Computed values

Calculations on a (11$\bar{2}$0)-oriented surface of AlH$_6$La (R$\bar{3}$m, rhombohedral) (12.9 Å film) with HSE06@PBE yield an electron affinity of 2.6 eV.
With r²SCAN+rVV10, we obtain for an atomically thin sheet of ordered InTe$_{0.5}$Se$_{0.5}$ (R3m, rhombohedral) (1 layer) (remark: doubtful) an electron affinity of 4.4 eV.
Calculations on the (010) surface of In2Te2S (Cm) (6.4 Å film) with PBE yield an electron affinity of 4.1 eV.
Calculations on an atomically thin sheet of α-platinum dioxide (P$\bar{3}$m1, trigonal) (2 layers) with r²SCAN+D3(BJ) yield an electron affinity of 5.5 eV.
With optB86b-vdW, we obtain for an atomically thin sheet of 2H-tungsten ditelluride (1 layer) an electron affinity of 3.7 eV.
Calculations on a sheet of BiSbSe3 (R3m) (1 layer) with PBE+D3 (remark: doubtful) yield an electron affinity of 4.9 eV.
With PW91, we obtain for the (11-20) surface plane of Pb3SSeTe (No. 156) (10.9 Å thick film) an electron affinity of 4.0 eV.
With r2SCAN, we obtain for a (11$\bar{2}$0)-oriented surface of ordered Sn$_{0.25}$Si$_{0.25}$Ge$_{0.5}$ (R3m, rhombohedral) (8.2 Å film, hydrogen-capped) an electron affinity of 3.4 eV.
Calculations on a (010)-oriented surface of CdMg$_2$O$_4$Zn (Amm2, orthorhombic) (12.0 Å film) with r2SCAN yield an electron affinity of 4.2 eV.
With PBE+D3(BJ), we obtain for a (100)-oriented surface of ordered Sn$_{0.5}$Si$_{0.5}$O$_2$ (Pmn2$_1$, orthorhombic) (7.4 Å film) an electron affinity of 5.7 eV.
Calculations on a (10$\bar{1}$0)-oriented surface of ordered Mg$_{0.5}$Zn$_{0.5}$O (R$\bar{3}$m, rhombohedral) (4.4 Å film) with PBE+D3(BJ) yield an electron affinity of 3.3 eV.
Measurements on SnO2 (P42/mnm) find an electron affinity of 4.9 eV. Calculations on a (110)-oriented surface of rutile tin dioxide (13.5 Å film) with r2SCAN yield an electron affinity of 6.6 eV.
With r2SCAN, we obtain for a (001)-oriented surface of cesium triiodide (Pnma, orthorhombic) (10.1 Å film) an electron affinity of 4.0 eV.
Calculations on a thin (010)-oriented layer of ordered In$_{0.5}$Al$_{0.5}$N (about 12 Å thick (on the ordered crystal's own axes), with Ga for the outermost In) with r2SCAN yield an electron affinity of 4.0 eV.
With HSE06, we obtain for a (11$\bar{2}$0)-oriented surface of AlAsGaSb (R3m, rhombohedral) (12.6 Å film) an electron affinity of 3.9 eV.
In the lab, ZrO2 (phase not stated) shows an electron affinity of 2.4 eV. Calculations on a (100)-oriented surface of zirconia (P4$_2$/nmc, tetragonal) (3.6 Å film) with r2SCAN yield an electron affinity of 2.4 eV.
Calculations on a thin (010)-oriented layer of InN$_3$ScY (about 7 Å thick (on the ordered crystal's own axes), with Al for the outermost Y) with PBE yield an electron affinity of 3.9 eV.
Experimentally, GeTe (R3m) has an electron affinity of 4.2 eV (2e+20 carriers per cm³, from Al-Al2O3-GeTe junction, tunnelling). With PBEsol, we obtain for the (100) surface of cubic GeTe (Fm-3m) (12.0 Å film) an electron affinity of 3.8 eV.
Calculations on the (010) surface of SnGeS2 (Cm) (7.9 Å film) with vdW-DF2 yield an electron affinity of 3.9 eV.
With PBE, we obtain for a (010)-oriented surface of fergusonite yttrium tantalate (C2/c, monoclinic) (11.1 Å film) an electron affinity of 3.4 eV.
Calculations on a (110)-oriented surface of chalcopyrite cadmium germanium arsenide (I$\bar{4}$2d, tetragonal) (6.3 Å film) with LDA yield an electron affinity of 4.9 eV.
With PBE, we obtain for a (110)-oriented surface of beta-yttrium disilicate (C2/m, monoclinic) (5.4 Å film) an electron affinity of 2.4 eV.
With LDA, we obtain for a sheet of MoSSe (P-3m1) (3 layers) (remark: doubtful) an electron affinity of 4.0 eV.
In experiments on the (110) surface of GaAs (F-43m), the electron affinity is 4.07 eV (single crystal, (110) face, photoelectric threshold minus gap). Calculations on a (110)-oriented surface of gallium arsenide (8.1 Å film) with PBEsol yield an electron affinity of 3.9 eV.
With PBE+D3, we obtain for a (001)-oriented surface of ClHg$_2$P$_3$ (C2/c, monoclinic) (11.2 Å film) an electron affinity of 4.8 eV.
Calculations on a (100)-oriented surface of titanium orthosilicate (Cmmm, orthorhombic) (9.4 Å film) with PBEsol yield an electron affinity of 6.8 eV.
Calculations on a (100)-oriented surface of STe$_2$Zn$_3$ (I$\bar{4}$m2, tetragonal) (6.3 Å film) with PBEsol yield an electron affinity of 3.9 eV.
With PBE, we obtain for a sheet of Sb2Se3 an electron affinity of 4.5 eV.
With PBEsol, we obtain for a (10$\bar{1}$0)-oriented surface of ordered Sn$_{0.5}$Ge$_{0.5}$ (P$\bar{3}$m1, trigonal) (3.7 Å film, hydrogen-capped) an electron affinity of 4.1 eV.
With r²SCAN+D3(BJ), we obtain for an atomically thin sheet of GaInSeTe (R3m, rhombohedral) (3 layers) (remark: doubtful) an electron affinity of 4.8 eV.
With HSE06@PBE, we obtain for an atomically thin sheet of PtS$_4$Sn (P2/m, monoclinic) (4 layers) an electron affinity of 4.7 eV.
Calculations on an atomically thin sheet of indium monosulfide (P6$_3$/mmc, hexagonal) (1 layer) with PBEsol yield an electron affinity of 4.6 eV.